DFT results

compound & case & method & remark & result \\
\hline
initially clean Ge(100)-p(2×2) with buckled dimers after adsorption of 0.8 S atoms per nm² & reaction H2S(g) → S(surface) + H2(g), 1.28 nm² cell & (RPA+rSE)@PBEsol//r2SCAN+rVV10 & r2SCAN+rVV10 missed its lab check on metals & integral reaction energy at this coverage, averaged from zero coverage -0.85 eV \\
initially bare 4H-SiC(11-20), after adsorbing 11.2 HCl per nm² & reaction HCl(g) → HCl(surface, split or whole), 1.07 nm² cell & RPBE//r2SCAN+rVV10 & r2SCAN+rVV10 missed its lab check on metals; a rebuilt layer, which a real surface needn't reach & integral reaction energy at this coverage, averaged from zero coverage -1.83 eV; mean energy change of the reaction on going from 7.5 nm⁻² to this coverage -0.16 eV \\
Br-adsorbed Rh(100) (θ = 13.9 Br/nm², initially adsorbate-free surface) & reaction Br(g) → Br(surface), 1.15 nm² cell & RPBE//r2SCAN+rVV10 & r2SCAN+rVV10 missed its lab check; a rebuilt layer, which a real surface needn't reach; its electronic state is in doubt & integral reaction energy at this coverage, averaged from zero coverage -1.95 eV \\